First-principles data

When a Ta interstitial in wolframite InTaO4 (at the chemical potential limit most favorable to the defect) is calculated with r2SCAN with HSE06 band edges (remark: further charges may be stable), the formation energy with the Fermi level at midgap is 0.98 eV. We ran HSE06 + SOC on electrons in LaTe3 (space group Cmcm) and found that its Seebeck coefficient α for a doping density of 1e+18/cm³ at 300 K is 0 uV/K, its Seebeck coefficient α for a doping density of 1e+19/cm³ at 300 K is 0 uV/K, its Seebeck coefficient α for a doping density of 1e+20/cm³ at 300 K is 0 uV/K and its Seebeck coefficient α for a doping density of 1e+21/cm³ at 300 K is 0 uV/K. When Li5VO4 (space group P-1) is calculated with r2SCAN + SOC, the orbital moment μ_L of V with magnetisation parallel to [0 3 −4] is -0.038 Bohr magnetons and the V orbital moment for magnetization along [1 −0.55 −0.38] is -0.033 Bohr magnetons. We ran DFT-r2SCAN on the 193Ir Mössbauer resonance in Nb7Ir6 (space group R-3m) and found that its iridium quadrupole splitting Δ is -2.85 mm/s, its principal component of the electric field gradient at the iridium site is -17.7 ×10²¹ V/m² and its electric field gradient asymmetry η at the iridium nucleus is 0.53.